Calculated properties

[HISS] tetragonal HfTiZr4Sn4 (space group P4/m, No. 83): N(E) within ~0.2 eV of EF = 0.589 states/eV per atom